DFT results

ordered BSi<sub>6.5</sub>Sn<sub>7.5</sub> (P1, triclinic) (far configuration) was studied in DFT-r2SCAN, where its shortest B–B distance equals 7.157 Å.